Computed values

Q: What does binary-encounter-Bethe (BEB) theory on Hartree-Fock orbitals with an ωB97M-V threshold give for gaseous LuH (name: lutetium monohydride) (remark: not checked against measurements; Hartree-Fock's electronic state may differ from DFT's)?
A: The σ_ion (total, electron impact, 8 eV) is 0.544 Å², the σ_ion (total, electron impact, 10 eV) is 1.41 Å², the σ_ion (total, electron impact, 12 eV) is 2.29 Å², the σ_ion (total, electron impact, 15 eV) is 3.44 Å², the σ_ion (total, electron impact, 20 eV) is 4.66 Å² and the σ_ion (total, electron impact, 30 eV) is 5.73 Å².

Task: estimate the binary-encounter-Bethe (BEB) theory on Hartree-Fock orbitals with an ωB97M-V threshold result for gaseous Ag(CO) (name: carbonylsilver) (remark: not checked against measurements; Hartree-Fock's electronic state may differ from DFT's).
Answer: σ_ion (total, electron impact, 8 eV) 0.358 Å², σ_ion (total, electron impact, 10 eV) 0.907 Å², σ_ion (total, electron impact, 12 eV) 1.33 Å², σ_ion (total, electron impact, 15 eV) 1.93 Å², σ_ion (total, electron impact, 20 eV) 3.33 Å² and σ_ion (total, electron impact, 30 eV) 5.49 Å²

Q: What does binary-encounter-Bethe (BEB) theory on Hartree-Fock orbitals with an ωB97M-V threshold give for gaseous HfI (name: hafnium monoiodide) (remark: not checked against measurements; its ionization threshold is unsure; Hartree-Fock's electronic state may differ from DFT's)?
A: The σ_ion (total, electron impact, 8 eV) is 0.340 Å², the σ_ion (total, electron impact, 10 eV) is 1.34 Å², the σ_ion (total, electron impact, 12 eV) is 2.84 Å², the σ_ion (total, electron impact, 15 eV) is 5.26 Å², the σ_ion (total, electron impact, 20 eV) is 7.96 Å² and the σ_ion (total, electron impact, 30 eV) is 10.5 Å².

Task: estimate the binary-encounter-Bethe (BEB) theory on Hartree-Fock orbitals with an ωB97M-V threshold result for gaseous SrS (name: strontium monosulfide) (remark: not checked against measurements).
Answer: σ_ion (total, electron impact, 8 eV) 2.37 Å², σ_ion (total, electron impact, 10 eV) 5.41 Å², σ_ion (total, electron impact, 12 eV) 7.77 Å², σ_ion (total, electron impact, 15 eV) 10.2 Å², σ_ion (total, electron impact, 20 eV) 12.5 Å² and σ_ion (total, electron impact, 30 eV) 14.3 Å²

Task: estimate the binary-encounter-Bethe (BEB) theory on Hartree-Fock orbitals with an ωB97M-V threshold result for gaseous SiPhCl2 (name: dichloro(phenyl)silicon) (remark: not checked against measurements).
Answer: σ_ion (total, electron impact, 8 eV) 0.0228 Å², σ_ion (total, electron impact, 10 eV) 0.315 Å², σ_ion (total, electron impact, 12 eV) 1.10 Å², σ_ion (total, electron impact, 15 eV) 3.08 Å², σ_ion (total, electron impact, 20 eV) 7.64 Å² and σ_ion (total, electron impact, 30 eV) 14.3 Å²

Task: estimate the binary-encounter-Bethe (BEB) theory on Hartree-Fock orbitals with an ωB97M-V threshold result for gaseous Ir(iPr-amd)(CO) (name: carbonyl(N,N'-diisopropylacetamidinato)iridium) (remark: not checked against measurements; Hartree-Fock's electronic state may differ from DFT's).
Answer: σ_ion (total, electron impact, 8 eV) 0.263 Å², σ_ion (total, electron impact, 10 eV) 1.10 Å², σ_ion (total, electron impact, 12 eV) 2.31 Å², σ_ion (total, electron impact, 15 eV) 4.99 Å², σ_ion (total, electron impact, 20 eV) 11.6 Å² and σ_ion (total, electron impact, 30 eV) 21.9 Å²

Q: What does binary-encounter-Bethe (BEB) theory on Hartree-Fock orbitals with an ωB97M-V threshold give for gaseous BMe2 (name: dimethylboron) (remark: not checked against measurements)?
A: The σ_ion (total, electron impact, 8 eV) is 0.149 Å², the σ_ion (total, electron impact, 10 eV) is 0.495 Å², the σ_ion (total, electron impact, 12 eV) is 0.785 Å², the σ_ion (total, electron impact, 15 eV) is 1.31 Å², the σ_ion (total, electron impact, 20 eV) is 3.18 Å² and the σ_ion (total, electron impact, 30 eV) is 5.80 Å².

Q: What does binary-encounter-Bethe (BEB) theory on Hartree-Fock orbitals with an ωB97M-V threshold give for gaseous Ru(iPrCp) (name: (isopropylcyclopentadienyl)ruthenium) (remark: not checked against measurements; Hartree-Fock's electronic state may differ from DFT's)?
A: The σ_ion (total, electron impact, 8 eV) is 0.546 Å², the σ_ion (total, electron impact, 10 eV) is 1.49 Å², the σ_ion (total, electron impact, 12 eV) is 2.92 Å², the σ_ion (total, electron impact, 15 eV) is 5.55 Å², the σ_ion (total, electron impact, 20 eV) is 10.8 Å² and the σ_ion (total, electron impact, 30 eV) is 18.3 Å².